{"formula": "Pt7W", "sg": "No. 225", "xc": "r2SCAN meta-GGA", "bulk modulus B_0 [GPa]": 286}
{"formula": "NbKN2", "sg": "No. 19", "xc": "r2SCAN meta-GGA", "mass per unit volume [g cm⁻³]": 3.59, "cohesion energy [eV atom⁻¹]": 5.22}
{"formula": "GaZn2AsS2", "sg": "No. 44", "xc": "r2SCAN meta-GGA", "bulk modulus B_0 [GPa]": 75}
{"formula": "InSi23", "sg": "No. 223", "case": "(310) surface", "xc": "r2SCAN meta-GGA", "γ_surf [J m-2]": 1.1}
{"formula": "PuO2(SO4)", "sg": "C2/m", "xc": "r2SCAN+rVV10", "elastic shear modulus [GPa]": 18, "Young's modulus [GPa]": 46}
{"formula": "IrLa2", "sg": "No. 225", "xc": "r2SCAN meta-GGA", "E_form [eV atom⁻¹]": -0.6}
{"formula": "BiCeOS2", "sg": "No. 166", "xc": "r2SCAN+rVV10", "mass per unit volume [g cm⁻³]": 6.33, "E_compound − E_competing phases [meV/atom]": 58, "cohesion energy [eV atom⁻¹]": 5.08}
{"formula": "Ni6Sn2C", "sg": "Fm-3m", "case": "face: (1 0 0)", "xc": "a learned potential, on slabs that it relaxed and DFT didn't", "area-weighted surface energy of the Wulff shape (MLIP-relaxed slabs, no DFT relaxation) [J m-2]": 1.63, "area fraction of the dominant facet family in the Wulff shape (MLIP-relaxed slabs, no DFT relaxation) [%]": 74, "Wulff shape flatness (MLIP-relaxed slabs, no DFT relaxation)": 1, "elongation of the equilibrium crystal shape from slabs relaxed with a machine-learned potential rather than DFT": 1, "Wulff shape sphericity (MLIP-relaxed slabs, no DFT relaxation)": 0.92, "relative area of the {100} form in the equilibrium morphology (slabs optimised with a machine-learning force field, not by DFT) [%]": 10}
{"formula": "hR24-WB3", "xc": "DFT (PBEsol)", "E_form [eV atom⁻¹]": -0.3}
{"formula": "Bi4Pb3Pd3", "sg": "No. 148", "xc": "r2SCAN+rVV10", "mass per unit volume [g cm⁻³]": 11.14, "E_compound − E_competing phases [meV/atom]": 57, "cohesion energy [eV atom⁻¹]": 3.43, "density of states at the Fermi energy [per eV per atom]": 0.47}
{"formula": "Tl4SiCS6", "sg": "P-1", "xc": "evGW0 from r2SCAN", "evGW0 direct band gap [eV]": 2.85}
{"formula": "Al8AcBa3", "sg": "No. 51", "xc": "r2SCAN meta-GGA", "elastic shear modulus [GPa]": 30, "Young's modulus [GPa]": 73}
{"formula": "Rh3Si", "sg": "No. 62", "case": "non-spin-polarized", "xc": "r2SCAN meta-GGA", "E_form [eV atom⁻¹]": -0.5}
{"formula": "HgBi2O4", "sg": "No. 12", "xc": "r2SCAN+D4", "mass per unit volume [g cm⁻³]": 9.42}
{"formula": "half-Heusler CdLiP", "sg": "No. 216", "case": "(211) surface", "xc": "r2SCAN+rVV10", "γ_surf [J m-2]": 0.9}
{"formula": "Sr3LaAl2Ta2O12", "sg": "P-4m2", "case": "neutral O vacancy", "xc": "r2SCAN with the RPA's correction", "O vacancy formation energy with RPA correction [eV]": 6.05}